DFT results

According to GGA-PBEsol, ThSbTe2 (Cmcm) has a density of 8.35 g/cm^3 and an electronic density of states at the Fermi level N(EF) of 0.27 per eV per atom. According to r²SCAN, Ga4Bi2O9 (Pbam) has a density of 7.14 g/cm^3 and a cohesive energy of the solid of 4.61 eV per atom. At the r2SCAN+rVV10 level, Cd4MoS2 (P3m1) shows a density of 7.20 g/cm^3, an energy relative to competing phases of 80 meV atom⁻¹, a cohesive energy of the solid of 2.87 eV per atom and an electronic density of states at the Fermi level N(EF) of 0.39 per eV per atom. At the r²SCAN level, TiGeO4 (Cmcm) shows a density of 4.40 g/cm^3, an energy relative to competing phases of 137 meV atom⁻¹ and a cohesive energy of the solid of 5.76 eV per atom. According to GGA-PBE, Au4Mg3Y (Im-3m) has a density of 9.95 g/cm^3, an energy relative to competing phases of 84 meV atom⁻¹, a cohesive energy of the solid of 3.23 eV per atom and an electronic density of states at the Fermi level N(EF) of 0.56 per eV per atom. At the r²SCAN level, LaAuCdP2 (P3m1) shows a density of 7.46 g/cm^3, an energy relative to competing phases of 15 meV atom⁻¹ and a cohesive energy of the solid of 3.89 eV per atom. At the r2SCAN+rVV10 level, SrNiSb (P-6m2) shows a density of 5.95 g/cm^3, an energy relative to competing phases of 73 meV atom⁻¹, a cohesive energy of the solid of 3.93 eV per atom and an electronic density of states at the Fermi level N(EF) of 0.66 per eV per atom. At the r2SCAN+D4 level, Si2AsH (Pnma) shows a density of 2.91 g/cm^3 and an energy relative to competing phases of 31 meV atom⁻¹.